First-principles data

## CH2CH2NCH2(ads) → CH2CHNCH2(ads) + H(ads) on Al-terminated Ni2Al3(10-11)
harmonic transition-state theory on rev-vdW-DF2 results
remark: this method missed its lab check on barriers
base-10 logarithm of the forward reaction rate constant in s⁻¹ at 200 °C: 10.1
base-10 logarithm of the forward reaction rate constant in s⁻¹ at 300 °C: 10.6
base-10 logarithm of the forward reaction rate constant in s⁻¹ at 400 °C: 10.9
log10(k_rev/s⁻¹) at 300 °C, per site at unit coverages: 6.8

## dissociation of adsorbed Si2H6 into SiH3SiH2* and H* on Si-terminated NbSi2(10-12) bearing 7.8 CH3 per nm², A = 1.53 nm²
harmonic transition-state theory on optB88-vdW//rev-vdW-DF2 results
remark: the same calculation in rev-vdW-DF2 missed its lab check on clean surfaces' barriers; the surface itself rearranges; an adsorbed state may be short-lived; it may split as it lands; the layer rearranges into a higher form than its reference, and a lower one may exist; may include a further rebuilding of the surface; only an estimate, as no saddle converged
base-10 logarithm of the forward reaction rate constant in s⁻¹ at 200 °C: 6.4
base-10 logarithm of the forward reaction rate constant in s⁻¹ at 300 °C: 7.1
base-10 logarithm of the forward reaction rate constant in s⁻¹ at 400 °C: 7.6